First-principles data

| formula | case | theory | remark | change in zero-point vibrational energy (ZPVE) upon sublimation [kJ/mol] |
|---|---|---|---|---|
| solid Ga(CH2SiMe3)3 (CH2SiMe3 has SMILES C[Si](C)(C)[CH2-]) | molecular crystal, space group P-1, 2 formula units per primitive cell, hypothetical packing copied from the In analogue | rev-vdW-DF2 | this method missed its lab check on differences between like compounds | -5.5 |